Tersoff (force field) gives rhombohedral ordered Si0.5Ge0.5 (R-3m) (-2% axial strain in the [11-20] direction) a lowest optical phonon at the zone centre (negative if imaginary) of 125.9 cm⁻¹.
PET-MAD-S 1.6+D3(BJ) (machine-learned potential) predicts that tetragonal ordered Ga0.5Al0.5N (P4/mmm) has a lowest optical phonon at the zone centre (negative if imaginary) of 236.1 cm⁻¹.
DFT-PBEsol predicts that cubic Ba2AgSb (Fm-3m) has a lowest optical phonon at the zone centre (negative if imaginary) of 57.78 cm⁻¹.
DFT-r2SCAN predicts that cubic Au3Sn (Fm-3m) has a lowest optical phonon at the zone centre (negative if imaginary) of 73.36 cm⁻¹.
MACE-MPA-0 (machine-learned potential) predicts that Fe2Co3Pd3 (Fmmm) has a lowest optical phonon at the zone centre (negative if imaginary) of 60.13 cm⁻¹.
DFT-PBEsol predicts that rhombohedral ordered Mg0.5Cd0.5S (R3m) ((10-10)-plane biaxial strain: +3%) has a lowest optical phonon at the zone centre (negative if imaginary) of 59.95 cm⁻¹.
r²SCAN+D3(BJ)-ATM gives rhombohedral TiSiC2 (R3m) (-0.8% axial strain in the [0001] direction) a lowest optical phonon at the zone centre (negative if imaginary) of 180.9 cm⁻¹.
DFT-PBE predicts that galena (PbS) (+4.5% strain along the [110] axis, no transverse cell relaxation) has a lowest optical phonon at the zone centre (negative if imaginary) of -74.43 cm⁻¹.
DFT (LDA) gives hcp Zn a lowest optical phonon at the zone centre (negative if imaginary) of 79.56 cm⁻¹.
PET-OMat-S (machine-learned potential) gives trigonal Ti3W3Al2C4 (P-3m1) a lowest optical phonon at the zone centre (negative if imaginary) of 53.99 cm⁻¹.
PET-OMat-S (machine-learned potential) gives rhombohedral GeTe a lowest optical phonon at the zone centre (negative if imaginary) of 98.09 cm⁻¹.
DFT-PBEsol predicts that InGaAl2SbAs3 (Amm2) has a lowest optical phonon at the zone centre (negative if imaginary) of -71.72 cm⁻¹.
MACE-MPA-0 (machine-learned potential) gives tetragonal Sr2TiZnO6 (P4/mmm) a lowest optical phonon at the zone centre (negative if imaginary) of -61.86 cm⁻¹.
DFT (LDA) gives trigonal ordered Sn0.5Ge0.5Se2 (P-3m1) a lowest optical phonon at the zone centre (negative if imaginary) of 27.76 cm⁻¹.
DFT-PBEsol predicts that GaN ((0001)-plane biaxial strain: +1%) has a lowest optical phonon at the zone centre (negative if imaginary) of 139.6 cm⁻¹, a mean electronic relative permittivity of 5.923 and a long-wavelength refractive index (mean over directions) of 2.434. In the lab, unstrained GaN (wurtzite, P63mc) shows an electronic permittivity of 5.35 (high-frequency) and a refractive index of 2.33 (visible range).
DFT-PBEsol gives LiBaAs (P-6m2) (-1.2% biaxial strain in the (0001) plane) a lowest optical phonon at the zone centre (negative if imaginary) of 81.24 cm⁻¹.
DFT-PBEsol predicts that ZnInGe (F-43m) has a lowest optical phonon at the zone centre (negative if imaginary) of 92.87 cm⁻¹.
SevenNet-0 (machine-learned potential) predicts that tetragonal Sr2SbNbO6 (P4/mmm) has a lowest optical phonon at the zone centre (negative if imaginary) of -66.57 cm⁻¹.
DFT (LDA) gives CdHgS2 (P3m1) (+1.5% biaxial strain in the (0001) plane) a lowest optical phonon at the zone centre (negative if imaginary) of 31.34 cm⁻¹.
MACE-MPA-0 (machine-learned potential) gives Mg2GaAl3O8 (Cm) a lowest optical phonon at the zone centre (negative if imaginary) of 133.6 cm⁻¹.
GFN1-xTB (tight binding) predicts that orthorhombic ordered Ga0.75Al0.25As (Amm2) (under an applied pressure of 8 GPa) has a lowest optical phonon at the zone centre (negative if imaginary) of 12.51 cm⁻¹.
GFN1-xTB (tight binding) gives an isolated sheet of MoSe2 (in-plane strain: -2%, biaxial) a lowest optical phonon at the zone centre (negative if imaginary) of 143.8 cm⁻¹.
PET-OMat-S (machine-learned potential) predicts that cubic Li2CdGe (Fm-3m) has a lowest optical phonon at the zone centre (negative if imaginary) of 84.85 cm⁻¹.
PET-OMat-S (machine-learned potential) gives Ge11Si (Cm) a lowest optical phonon at the zone centre (negative if imaginary) of 54.66 cm⁻¹.